Compound; Case; Functional; Remark; Change in adsorption energy relative to the clean surface (positive = weaker binding) [eV]
MoO2Cl2 adsorbed on Mo(110) precovered with 14.3 Zn per nm²; 1.12 nm² cell; rev-vdW-DF2; "this method missed its lab check on clean surfaces; it may split as it lands"; 3.73